r²SCAN predicts that a C self-interstitial in NbZr$_5$C$_6$ (C2/m) has a change of the cell's net moment with one C atom added of 0.00 μB.
r2SCAN+rVV10 gives AlCd$_2$AgS$_4$ (I$\bar{4}$2m) a shear modulus of 18 GPa and a Young's modulus of 49 GPa.
r2SCAN+rVV10 gives the neutral Ag vacancy in pentafluorophenylsilver (AgC$_6$F$_5$) (Cmcm) a change of the net moment by a vacancy of 0.00 μB.
r²SCAN gives Ga$_2$Au$_2$La (P4/nmm) a shear modulus of 34 GPa and a Young's modulus of 92 GPa.
r2SCAN+U predicts that MoMg$_2$O$_4$ (Pbca) (remark: the magnetic order is undecided) has a largest atomic moment of 1.13 μB, a magnetisation of 0.30 T and a lead of parallel spins over the best other order of 1 meV per magnetic atom.
the study of a defect (r2SCAN+rVV10, against HSE06's band edges) gives K incorporated on the Rh sublattice in RhSe$_2$Cl$_7$ (P2$_1$/c) a defect's formation energy in mid-gap, under the growth that favours it of 1.73 eV.
DD-RSH-CAM with spin-orbit coupling predicts that double perovskite WMgLaNaO$_6$ (C2/m) has a theoretical band gap of 5.92 eV.
r2SCAN+rVV10 gives Ga$_3$Sc$_6$O$_2$ (I4/mmm) a magnetic moment of 0.00 μB/atom.